Computed values

Cs5SbO [Immm, orthorhombic]; r2SCAN+rVV10; principal EFG component V_zz at the Sb site: 9.24 ×10²¹ V/m²; asymmetry parameter η of the Sb EFG tensor: 0.40; magnitude of e²qQ/h at the Sb site: 121 MHz; highest Sb NQR frequency: 35.4 MHz; principal EFG component V_zz at the O site: 1.82 ×10²¹ V/m²; asymmetry parameter η of the O EFG tensor: 0.21
Y6Sb3As2Te [C2/m, monoclinic]; r2SCAN+rVV10; principal EFG component V_zz at the As site: -1.13 ×10²¹ V/m²; asymmetry parameter η of the As EFG tensor: 0.44; magnitude of e²qQ/h at the As site: 8.49 MHz; highest As NQR frequency: 4.38 MHz; principal EFG component V_zz at the Te site: -2.94 ×10²¹ V/m²; asymmetry parameter η of the Te EFG tensor: 0.58
Ni3MgLa2P4 [P-4m2, tetragonal]; r2SCAN; principal EFG component V_zz at the La site: -1.96 ×10²¹ V/m²; asymmetry parameter η of the La EFG tensor: 0.88; magnitude of e²qQ/h at the La site: 9.76 MHz; highest La NQR frequency: 1.92 MHz; principal EFG component V_zz at the Mg site: 0.08 ×10²¹ V/m²; asymmetry parameter η of the Mg EFG tensor: 0.00
GaInO3 [R-3, rhombohedral]; r2SCAN; principal EFG component V_zz at the In site: 5.03 ×10²¹ V/m²; asymmetry parameter η of the In EFG tensor: 0.00; magnitude of e²qQ/h at the In site: 93.8 MHz; highest In NQR frequency: 15.6 MHz; principal EFG component V_zz at the Ga site: 2.13 ×10²¹ V/m²; asymmetry parameter η of the Ga EFG tensor: 0.00
InTl3Cs2I6 [C2/m, monoclinic]; r2SCAN+rVV10; principal EFG component V_zz at the Cs site: -1.85 ×10²¹ V/m²; asymmetry parameter η of the Cs EFG tensor: 0.75; magnitude of e²qQ/h at the Cs site: 0.154 MHz; highest Cs NQR frequency: 0.031 MHz; principal EFG component V_zz at the In site: -1.72 ×10²¹ V/m²; asymmetry parameter η of the In EFG tensor: 0.14
Ag3MgAs2O8 [P1, triclinic]; r2SCAN; principal EFG component V_zz at the Mg site: 1.70 ×10²¹ V/m²; asymmetry parameter η of the Mg EFG tensor: 0.29; magnitude of e²qQ/h at the Mg site: 8.18 MHz; highest Mg NQR frequency: 2.42 MHz
LiNaGeF6 [P312, trigonal]; r2SCAN; principal EFG component V_zz at the Na site: -0.28 ×10²¹ V/m²; asymmetry parameter η of the Na EFG tensor: 0.00; magnitude of e²qQ/h at the Na site: 0.695 MHz; highest Na NQR frequency: 0.348 MHz; principal EFG component V_zz at the Li site: -0.011 ×10²¹ V/m²; asymmetry parameter η of the Li EFG tensor: 0.00
Ru2PbLiO8 [C2/m, monoclinic]; r2SCAN; principal EFG component V_zz at the Li site: -0.06 ×10²¹ V/m²; asymmetry parameter η of the Li EFG tensor: 0.46; magnitude of e²qQ/h at the Li site: 0.059 MHz; highest Li NQR frequency: 0.031 MHz; principal EFG component V_zz at the Pb site: -13.2 ×10²¹ V/m²; asymmetry parameter η of the Pb EFG tensor: 0.30
BiGa4As3 [Amm2, orthorhombic]; r2SCAN+rVV10; principal EFG component V_zz at the Bi site: -8.70 ×10²¹ V/m²; asymmetry parameter η of the Bi EFG tensor: 0.09; magnitude of e²qQ/h at the Bi site: 88.8 MHz; highest Bi NQR frequency: 14.8 MHz
Cu5Mg7La [Imm2, orthorhombic]; r2SCAN; principal EFG component V_zz at the La site: 4.46 ×10²¹ V/m²; asymmetry parameter η of the La EFG tensor: 0.10; magnitude of e²qQ/h at the La site: 22.2 MHz; highest La NQR frequency: 4.75 MHz
NaLi3MnH6 [R-3m]; r2SCAN; principal EFG component V_zz at the H site: 0.65 ×10²¹ V/m²; asymmetry parameter η of the H EFG tensor: 0.04; magnitude of e²qQ/h at the H site: 0.045 MHz; highest H NQR frequency: 0.034 MHz
Pt3PdSi4 [Pm, monoclinic]; r2SCAN; principal EFG component V_zz at the Pd site: 3.21 ×10²¹ V/m²; asymmetry parameter η of the Pd EFG tensor: 0.50; magnitude of e²qQ/h at the Pd site: 51.3 MHz; highest Pd NQR frequency: 14.7 MHz
V4Cr3Co [Pmmm]; r2SCAN; principal EFG component V_zz at the Co site: 4.19 ×10²¹ V/m²; asymmetry parameter η of the Co EFG tensor: 0.17; magnitude of e²qQ/h at the Co site: 42.6 MHz; highest Co NQR frequency: 9.10 MHz
C24H42As2Br2Pd [P-1, triclinic]; r2SCAN+rVV10; principal EFG component V_zz at the As site: -13.4 ×10²¹ V/m²; asymmetry parameter η of the As EFG tensor: 0.13; magnitude of e²qQ/h at the As site: 101 MHz; highest As NQR frequency: 50.6 MHz; principal EFG component V_zz at the Br site: 40.1 ×10²¹ V/m²; asymmetry parameter η of the Br EFG tensor: 0.12
HfAc2CaO6 [P21/c, monoclinic]; r2SCAN; principal EFG component V_zz at the Ca site: 0.61 ×10²¹ V/m²; asymmetry parameter η of the Ca EFG tensor: 0.58; magnitude of e²qQ/h at the Ca site: 0.606 MHz; highest Ca NQR frequency: 0.125 MHz; principal EFG component V_zz at the Ac site: -27.9 ×10²¹ V/m²; asymmetry parameter η of the Ac EFG tensor: 0.17
CoFe4 [R-3m, rhombohedral]; r2SCAN; principal EFG component V_zz at the Co site: 0.36 ×10²¹ V/m²; asymmetry parameter η of the Co EFG tensor: 0.00; magnitude of e²qQ/h at the Co site: 3.61 MHz; highest Co NQR frequency: 0.773 MHz
MgNiO3 [R-3]; r2SCAN+U; principal EFG component V_zz at the Mg site: 0.46 ×10²¹ V/m²; asymmetry parameter η of the Mg EFG tensor: 0.00; magnitude of e²qQ/h at the Mg site: 2.21 MHz; highest Mg NQR frequency: 0.664 MHz; principal EFG component V_zz at the Ni site: 0.37 ×10²¹ V/m²; asymmetry parameter η of the Ni EFG tensor: 0.00
Ti5ON4 [Immm]; r2SCAN; principal EFG component V_zz at the O site: -0.10 ×10²¹ V/m²; asymmetry parameter η of the O EFG tensor: 0.06; magnitude of e²qQ/h at the O site: 0.063 MHz; highest O NQR frequency: 0.019 MHz
Rh5ZrSc4 [P4/mmm, tetragonal]; r2SCAN; principal EFG component V_zz at the Zr site: 0.58 ×10²¹ V/m²; asymmetry parameter η of the Zr EFG tensor: 0.00; magnitude of e²qQ/h at the Zr site: 2.47 MHz; highest Zr NQR frequency: 0.741 MHz
RhCo6Fe5 [Cmmm, orthorhombic]; r2SCAN; principal EFG component V_zz at the Rh site: 2.32 ×10²¹ V/m²; asymmetry parameter η of the Rh EFG tensor: 0.14
Al3NiTi3Si2 [P-62m, hexagonal]; r2SCAN; principal EFG component V_zz at the Ti site: 0.13 ×10²¹ V/m²; asymmetry parameter η of the Ti EFG tensor: 0.69; magnitude of e²qQ/h at the Ti site: 0.792 MHz; highest Ti NQR frequency: 0.161 MHz; principal EFG component V_zz at the Ni site: -1.70 ×10²¹ V/m²; asymmetry parameter η of the Ni EFG tensor: 0.00
Rb4HCl2F [P2/m, monoclinic]; r2SCAN+rVV10; principal EFG component V_zz at the H site: -0.029 ×10²¹ V/m²; asymmetry parameter η of the H EFG tensor: 0.29; magnitude of e²qQ/h at the H site: 0.0020 MHz; highest H NQR frequency: 0.0016 MHz; principal EFG component V_zz at the F site: -0.30 ×10²¹ V/m²; asymmetry parameter η of the F EFG tensor: 0.78
ZrSnSeS3 [Pmn21]; r2SCAN+rVV10; principal EFG component V_zz at the Se site: -20.7 ×10²¹ V/m²; asymmetry parameter η of the Se EFG tensor: 0.31
Fe2Li3HP4O14 [P-1, triclinic]; r2SCAN+U; principal EFG component V_zz at the Fe site: 16.2 ×10²¹ V/m²; asymmetry parameter η of the Fe EFG tensor: 0.53; principal EFG component V_zz at the H site: 0.57 ×10²¹ V/m²; asymmetry parameter η of the H EFG tensor: 0.76; magnitude of e²qQ/h at the H site: 0.039 MHz; highest H NQR frequency: 0.037 MHz